With r2SCAN+SOC, we obtain for tetragonal CeAu4Zn2 (I4/mmm) a D(E) averaged from about 0.2 eV below to about 0.2 eV above E_F of 0.564 states/eV per atom, a maximum local spin moment of 0.866 μ_B and a largest magnitude of the atomic orbital moment μ_L of 0.200 μ_B.

Calculations on the (100) facet of tetragonal Y2Pd2Au (P4/mbm) (slab thickness = 14.8 Å) with DFT-PBEsol yield a D(E) averaged from about 0.2 eV below to about 0.2 eV above E_F of 0.612 states/eV per atom.

Calculations on the (010) facet of orthorhombic CoPt6Ni5 (Cmmm) (slab thickness = 11.4 Å) with DFT-r2SCAN yield a D(E) averaged from about 0.2 eV below to about 0.2 eV above E_F of 1.009 states/eV per atom, an electron spin polarization in an energy window around E_F of -64.88 % and a maximum local spin moment of 2.220 μ_B.

Calculations on the (0001) facet of trigonal CoNi2 (P-3m1) (slab thickness = 12.0 Å) with PBEsol+SOC yield a D(E) averaged from about 0.2 eV below to about 0.2 eV above E_F of 1.302 states/eV per atom, a maximum local spin moment of 1.713 μ_B and a largest magnitude of the atomic orbital moment μ_L of 0.074 μ_B.

Calculations on the (110) surface of Sc2Ni6Si (C2/m) (8.6 Å film) with r2SCAN+rVV10 yield a D(E) averaged from about 0.2 eV below to about 0.2 eV above E_F of 0.675 states/eV per atom.

With DFT-PBEsol, we obtain for a (100) film of Mn3Ga2Al2 (about 8 Å thick (on the ordered crystal's own axes), with Tl for the outermost Al) a D(E) averaged from about 0.2 eV below to about 0.2 eV above E_F of 0.681 states/eV per atom, an electron spin polarization in an energy window around E_F of -22.20 % and a maximum local spin moment of 3.206 μ_B.

Calculations on the (110) facet of tetragonal BaSr2Zn (P4/mmm) (slab thickness = 11.2 Å) with optB88-vdW yield a D(E) averaged from about 0.2 eV below to about 0.2 eV above E_F of 0.854 states/eV per atom.

Calculations on the (001) facet of monoclinic Zr2NiCu (P2_1/m) (slab thickness = 11.9 Å) with DFT-PBEsol yield a D(E) averaged from about 0.2 eV below to about 0.2 eV above E_F of 1.061 states/eV per atom.

With DFT-r2SCAN, we obtain for the (100) surface of SrCaAg (I4mm) (3.8 Å film) (remark: doubtful: the cells may differ in a second way, such as a distortion that only some of them made, so their differences needn't come from the stated change) a D(E) averaged from about 0.2 eV below to about 0.2 eV above E_F of 0.424 states/eV per atom.

With optB88-vdW, we obtain for ScZr2In3 (Cmmm) a D(E) averaged from about 0.2 eV below to about 0.2 eV above E_F of 0.795 states/eV per atom.

With DFT-r2SCAN, we obtain for a thin film exposing the (100) face of Mn5Ge (approximately 7 Å thick, with Fe on the outermost Mn sites) a D(E) averaged from about 0.2 eV below to about 0.2 eV above E_F of 0.772 states/eV per atom, an electron spin polarization in an energy window around E_F of -25.58 % and a maximum local spin moment of 3.781 μ_B.

Calculations on the (10-10) facet of hexagonal Sc3PdAl3Si2 (P-62m) (slab thickness = 22.8 Å) with DFT-PBEsol yield a D(E) averaged from about 0.2 eV below to about 0.2 eV above E_F of 0.387 states/eV per atom.

Calculations on the (10-10) surface of Nb2ZnAl3 (P63/mmc) (13.3 Å film) with DFT-HSE06 yield a D(E) averaged from about 0.2 eV below to about 0.2 eV above E_F of 0.359 states/eV per atom.

Calculations on the (10-10) surface of Pt3Pd2Cu (P-3m1) (4.7 Å film) with DFT (LDA) yield a D(E) averaged from about 0.2 eV below to about 0.2 eV above E_F of 1.599 states/eV per atom.

With DFT (LDA), we obtain for the (001) facet of tetragonal Ti5Se4 (I4/m) (slab thickness = 6.9 Å) a D(E) averaged from about 0.2 eV below to about 0.2 eV above E_F of 1.166 states/eV per atom.

Calculations on the (11-20) facet of rhombohedral PtAuAg2 (R-3m) (slab thickness = 7.0 Å) with DFT-PBEsol (remark: doubtful) yield a D(E) averaged from about 0.2 eV below to about 0.2 eV above E_F of 0.387 states/eV per atom.

Calculations on the (110) facet of tetragonal FeRh5Ga4 (P4/mmm) (slab thickness = 4.2 Å) with HSEsol yield a D(E) averaged from about 0.2 eV below to about 0.2 eV above E_F of 0.353 states/eV per atom and a maximum local spin moment of 3.659 μ_B.

With DFT-r2SCAN, we obtain for the (010) facet of monoclinic Fe2Pt2PdNi (Cm) (slab thickness = 5.7 Å) a D(E) averaged from about 0.2 eV below to about 0.2 eV above E_F of 0.736 states/eV per atom, an electron spin polarization in an energy window around E_F of -69.07 % and a maximum local spin moment of 3.537 μ_B.

With HSEsol, we obtain for the (10-10) facet of rhombohedral Sc4Rh2NiGa (R-3m) (slab thickness = 6.5 Å) a D(E) averaged from about 0.2 eV below to about 0.2 eV above E_F of 0.505 states/eV per atom.

With DFT-r2SCAN, we obtain for the (100) surface of CaRh2GaSi (I4mm) (6.2 Å film) a D(E) averaged from about 0.2 eV below to about 0.2 eV above E_F of 0.640 states/eV per atom.

Calculations on the (110) facet of tetragonal Co2Pd2Ni (I4mm) (slab thickness = 5.5 Å) with DFT-r2SCAN yield a D(E) averaged from about 0.2 eV below to about 0.2 eV above E_F of 0.900 states/eV per atom, an electron spin polarization in an energy window around E_F of -66.81 % and a maximum local spin moment of 2.199 μ_B.

With DFT (LDA), we obtain for the (100) facet of tetragonal HfNiSi2 (P4/nmm) (slab thickness = 14.6 Å) a D(E) averaged from about 0.2 eV below to about 0.2 eV above E_F of 0.574 states/eV per atom.

Calculations on the (101) facet of tetragonal BaSr2Fe2O6 (I4/mmm) (slab thickness = 11.3 Å) with DFT-r2SCAN (remark: not the ground state) yield a D(E) averaged from about 0.2 eV below to about 0.2 eV above E_F of 0.133 states/eV per atom, an electron spin polarization in an energy window around E_F of -28.28 % and a maximum local spin moment of 3.787 μ_B.

Calculations on the (0001) facet of rhombohedral Ag6Al (R-3) (slab thickness = 11.6 Å) with DFT-PBEsol yield a D(E) averaged from about 0.2 eV below to about 0.2 eV above E_F of 0.340 states/eV per atom.